Computed values

Y3Ag3Si2Ge (P-62m), (10-10) surface, 18.1 Å film
functional: r2SCAN
mean distance to the nearest neighbour: 2.753 Å
distance between the film's outermost nuclei: 17.16 Å
shortest distance between two atoms: 2.644 Å

Ti5AuIn4 (P4/mmm)
functional: PBEsol
bulk modulus: 117 GPa

L12 NbRu3 (Pm-3m), As substituting for Ru, 1 in 24
functional: PBEsol
lattice constant a: 3.853 Å
mean distance from the doped site to its 12 nearest neighbours: 2.760 Å
change in volume per atom: 0.138 %

monoclinic Ta$_{2}$S$_{3}$ (tantalum sulfide) (P2$_{1}$/m, #11)
functional: PBEsol
lowest optical phonon at the zone centre (negative if imaginary): 90.54 cm⁻¹

tetragonal BaPt$_{4}$B$_{4}$ (barium platinum boride) (I4/m, #87)
functional: PET-OMat-S (machine-learned potential)
elastic constant C44: 11.00 GPa
Poisson's ratio (Hill average): 0.421
longitudinal speed of sound in a polycrystal: 4.034 km/s
transverse speed of sound in a polycrystal: 1.492 km/s
elastic Debye temperature: 207.2 K

monoclinic RhKSeS (C2/m, #12)
functional: SOGGA
bulk modulus: 65 GPa

monoclinic IrSbAs (P2$_{1}$/c, #14), (010) face, 9.5 Å film
functional: PBEsol
surface energy: 1.4 J/m2

C15 ScIr2 (Fd-3m), Hf substituting for Sc, 1 in 8
functional: PET-MAD-S 1.6 (machine-learned potential)
substitution energy: 0.3 eV

tetragonal TaPd$_{12}$Sn$_{3}$ intermetallic (P4/mmm, #123)
functional: r2SCAN
density of states within about 0.4 eV of the Fermi level: 0.279 states/eV per atom

orthorhombic W$_{3}$MoRu$_{12}$ intermetallic (Pmm2, #25), neutral Ru vacancy (site 2 of 8), 32-atom cell, from the pure elements
functional: MACE-MPA-0 (machine-learned potential)
formation energy: 2.9 eV

monoclinic Ru$_{2}$Ni$_{6}$InSi$_{15}$ (ruthenium nickel indium silicide) (Cm, #8)
functional: HSE06
density of states within about 0.4 eV of the Fermi level: 0.190 states/eV per atom

trigonal Sc$_{3}$Pd$_{2}$Cu intermetallic (P-3m1, #164), substitutional Hf impurity at the Sc site (next to 1 Cu and 7 Pd), 1 in 18
functional: r2SCAN
lattice constant a: 4.634 Å
lattice constant c: 11.38 Å
mean distance from the doped site to its 8 nearest neighbours: 2.788 Å
change in volume per atom: 0.202 %